First-principles data

compound; symmetry; method; remark; energy relative to the P3221 structure [meV/atom]
alpha-quartz germanium oxide; -; LDA; -; 0.00
S; C2/m; PBE; doubtful: it includes the strain energy of another functional's geometry; 459.0